Calculated properties

At the PBEsol (partly with r²SCAN force constants) + T-matrix and Boltzmann transport level, the Te_C defect in C (Fd-3m) (defects of charge +2 at 1 × 10²⁰ cm⁻³, no scattering by free electrons or holes) (remark: the same calculation in r2SCAN missed its lab check on dopants that give free carriers; from a small supercell, whose images affect the defect strongly) shows a mean phonon-defect scattering rate from the mass change alone (4 THz) of 8.4 ns⁻¹, a mean phonon-defect scattering rate from the mass change alone (6 THz) of 210 ns⁻¹, a mean phonon-defect scattering rate from the mass change alone (8 THz) of 690 ns⁻¹, a mean phonon-defect scattering rate from the mass change alone (12 THz) of 92 ns⁻¹, a mean phonon-defect scattering rate from the mass change alone (16 THz) of 58 ns⁻¹ and a mean phonon-defect scattering rate from the mass change alone (24 THz) of 80 ns⁻¹. At the ωB97X-D3(BJ) level, gaseous GeHBr⁻ (doublet, anion of: bromogermylene) shows a Hirshfeld charge on the Ge atom of -0.39 e, a Hirshfeld charge on the H atom of -0.17 e, a Hirshfeld charge on the Br atom of -0.44 e, a Hirshfeld spin population on the Ge atom of 0.89, a Hirshfeld spin population on the H atom of 0.03 and a Hirshfeld spin population on the Br atom of 0.07.